First-principles data

When the (100) surface plane of AlTiLaGe₂ in I4̄m2 (d_slab = 8.1 Å) is calculated with HSE06, the calculated electronic band gap is 0.00 eV. We ran HSE12 on the (001) surface plane of Sn₂BaO₃ in Imma (d_slab = 5.1 Å) and found that its electron affinity χ is 2.51 eV. We ran HSE06 on the (001) surface of MgZnSi2O6 in C2/c (5.0 Å film) and found that its calculated smallest direct gap is 4.562 eV. When Ga₄IrFeY₂ in Amm2 is calculated with PET-OMat-S (machine-learned potential) (remark: not the ground state), the arithmetic mean of the Voigt and Reuss shear moduli is 25.67 GPa, the aggregate Young's modulus Y (VRH) is 70.48 GPa, the polycrystalline Poisson's ratio ν (Hill average) is 0.373, the isotropic aggregate V_P is 3.962 km/s, the polycrystalline transverse sound velocity is 1.784 km/s and the Θ_D (elastic) is 228.0 K. We ran r²SCAN on the (001) surface of Cu8Sn in I4/mmm (3.7 Å film) and found that its surface energy γ is 1.43 J/m². We ran HSE06 on a neutral copper interstitial in Al₂Ga₄PAs₅ in Pm (supercell of 24 atoms) and found that its calculated largest eigenvalue gap in the neighborhood of the Fermi level is 1.510 eV and its calculated E_LUMO − E_HOMO is 0.000 eV. We ran MACE-MPA-0 (machine-learned potential) on Zn₂Cd₄SeS₃Te₂ in Cm and found that its bulk modulus is 41 GPa. We ran PBEsol on the (010) surface plane of ZnCaBaAs₂ in Cmc2₁ (d_slab = 8.5 Å) and found that its calculated smallest direct gap is 0.279 eV. We ran HSE06 on a neutral W vacancy (next to 6 Se) in TaW3Se6Te2 in P-6m2 (36-atom cell, from the pure elements) (remark: doubtful: it includes the strain energy of another functional's geometry) and found that its E_form is 5.44 eV. We ran r²SCAN on Cu₅ZrSc₄ in P4/mmm and found that its DOS within ~0.4 eV of E_F is 0.815 states/eV per atom. When ZrHfBa₂F₁₂ in C222 is calculated with evGW0@r2SCAN, the calculated electronic band gap is 11.28 eV. When the (001) surface plane of In₄Cu in P4/nbm (d_slab = 11.5 Å) is calculated with SG4 (remark: doubtful: it includes the strain energy of another functional's geometry), the surface energy γ is 0.54 J/m². We ran r²SCAN on Ti₃Si₄C₇ in R3m and found that its formation energy from the elements is -0.27 eV per atom. When AlPt13Pd2 in Amm2 (close pair) is calculated with r2SCAN+SOC, the DOS within ~0.4 eV of E_F is 1.105 states/eV per atom. We ran HSE06 on ZrCuP₂ in P4/nmm and found that its calculated electronic band gap is 0.00 eV. We ran r²SCAN on the (112̄0) surface plane of InCdRbCl₆ in P312 (d_slab = 10.0 Å) and found that its surface energy γ is 0.21 J/m². When CdAt3 in C2 is calculated with r²SCAN, the cell parameter a is 13.24 angstrom, the b is 7.097 angstrom and the lattice constant c is 9.464 angstrom. We ran WC on the (010) surface plane of BiWSc₂O₈ in Cmmm (d_slab = 6.9 Å) (remark: doubtful: it includes the strain energy of another functional's geometry) and found that its surface energy γ is 0.51 J/m². We ran OFR2 on HfScN₂ in R3̄m and found that its DOS within ~0.4 eV of E_F is 0.214 states/eV per atom. When gold incorporated on the iridium sublattice (next to 4 Ir, 6 Ta and 2 W) in Ir₄WTa₃ in Pmmm (substituted fraction x = 1/16) is calculated with LDA (remark: doubtful: it includes the strain energy of another functional's geometry), the energy of substitution is 1.07 eV. When the (010) surface plane of AgMo₆ in Fmmm (d_slab = 11.0 Å) is calculated with EAM (force field), the surface energy γ is 1.91 J/m². We ran r2SCAN-L on Ti5Ta in P-62m and found that its DOS within ~0.2 eV of E_F is 1.418 states/eV per atom. When the (010) surface of MnPt6Zn5 in Cmmm (12.0 Å film) is calculated with PBEsol (remark: not the ground state), the vacuum work function is 4.84 eV. When RuCaSr₂O₆ in P2₁/c is calculated with HSE06, the DOS within ~0.4 eV of E_F is 0.017 states/eV per atom and the highest spin magnetic moment among all atomic sites is 1.230 Bohr magnetons.